DFT results

1. c-In<sub>2</sub>O<sub>3</sub>, nitrogen dopant on an oxygen site paired with a zinc dopant on an indium site (NO–ZnIn), charge -1, spin 1/2, on the In site with 6 O at a mean 2.19 Å, about C1 symmetry, nucleus: In with 1 N at 2.11 Å and 5 O at 2.20 to 2.23 Å, 2.11 Å from the atom with the most spin: r2SCAN on HSE06 geometries (remark: the isotropic part lacks core polarization) isotropic hyperfine coupling constant a<sub>iso</sub> for ¹¹⁵In -227 MHz, ¹¹⁵In dipolar hyperfine coupling T (A∥ = A<sub>iso</sub> + 2T) -3.33 MHz
2. ZnGaInO<sub>4</sub> (P2/m), tin dopant on an indium site paired with the indium vacancy (SnIn–VIn), Ga and Zn ordered in rows, charge -1, spin 1/2, on the In site with 6 O at a mean 2.19 Å and the In site with 6 O at a mean 2.19 Å, about C1 symmetry, nucleus: In with 6 O at 2.11 to 2.27 Å, 3.98 Å from the atom with the most spin: DD-PBE0 on HSE06 geometries (remark: the isotropic part lacks core polarization) isotropic hyperfine coupling constant a<sub>iso</sub> for ¹¹⁵In -3.08 MHz, ¹¹⁵In dipolar hyperfine coupling T (A∥ = A<sub>iso</sub> + 2T) 0.24 MHz
3. InP, boron dopant on an indium site paired with hydrogen at an interstitial site (B<sub>In</sub>–H<sub>i</sub>), charge 0, spin 1/2, about C3v symmetry, nucleus: In with 4 P at 2.55 to 2.58 Å, 6.67 Å from the atom with the most spin, mean of 3 alike: DD-PBE0 on HSE06 geometries (remark: this charge is never the stable one; the isotropic part lacks core polarization) isotropic hyperfine coupling constant a<sub>iso</sub> for ¹¹⁵In 69.6 MHz, ¹¹⁵In dipolar hyperfine coupling T (A∥ = A<sub>iso</sub> + 2T) 3.96 MHz